Simulation summary

- ZrWVN2 in Cc: r2SCAN ρ_calc 10.01 g cm⁻³, ⟨d_NN⟩ 2.073 angstrom, a 8.875 angstrom, cell length b 5.220 angstrom, c-axis lattice parameter 5.956 angstrom, angle β between the conventional lattice vectors a and c 121.6 deg
- MgZnSe2 in R-3m: SG4 (remark: doubtful) reciprocal of the direction-averaged inverse hole effective mass 0.519 mₑ
- Tl4H2SeSBr2 in Pm: PBEsol m_e* 0.27 mₑ
- Ba4SbP in P4/mmm: MACE-MPA-0 (machine-learned potential) formation enthalpy -0.8 eV atom⁻¹
- vacancy-ordered double perovskite Cs2TeBr6: PBEsol lowest optical phonon frequency at Γ (imaginary shown as negative) 28.65 cm^-1
- Rb2CdF2Cl2 in I4/mmm, under an applied pressure of 3 GPa: PET-MAD-S 1.6+D3(BJ) (machine-learned potential) (remark: without LO-TO splitting) highest Γ-point phonon frequency 400 cm^-1
- Mn4CP in I422, same cell size and shape as Mn4BC: HSE06 electronic density of states near the Fermi level (within about 0.2 eV) 0.302 states/eV per atom, spin polarization P close to the Fermi level -7.95 %, max. atomic spin moment m_s 2.592 μ_B
- Sc6YBiO12 in R-3: PBEsol calculated lowest direct bandgap 2.827 eV
- ZnZr2Ti in P4/mmm: r2SCAN formation enthalpy -0.1 eV atom⁻¹
- VPd6In in P4/mmm: PET-OMat-S (machine-learned potential) (remark: without LO-TO splitting) highest Γ-point phonon frequency 214 cm^-1
- NiTeSe in Pmn21, on the lattice of PdTeSe: r2SCAN+SOC electronic density of states near the Fermi level (within about 0.2 eV) 0.616 states/eV per atom
- 3R-MoS2 in R3m: PBEsol+DMFT largest long-lived d-shell local moment in the paramagnetic state 0.064 μ_B, largest instantaneous d-shell magnetic moment 1.727 μ_B
- AuAl3P4 in P3m1: PET-OMat-S (machine-learned potential) lowest optical phonon frequency at Γ (imaginary shown as negative) 51.38 cm^-1
- β-cristobalite SiO2 in I-42d: r2SCAN bulk modulus 23 GPa [measured: SiO2 (phase not stated): bulk modulus = 37.8 GPa (298 K, crystalline, molar volume 22.69 cm3)]
- ZrAuCu2 in Pmm2: r2SCAN electron-phonon coupling strength λ 0.461, electron mean free path at 300 K 5.820 nm
- ordered Mo0.5W0.5Ni4 in P4/m: PBEsol electronic density of states near the Fermi level (within about 0.4 eV) 1.025 states/eV per atom, isotropic shear modulus μ (Hill approximation) 103.1 GPa, polycrystalline Young's modulus (Hill) 272.9 GPa, frequency of the highest optical mode at Γ in the computed cell 281.9 cm^-1, mixing energy relative to MoNi4 and WNi4 in the I4/m structure 0.155 meV/atom, Poisson's ratio (Hill) 0.324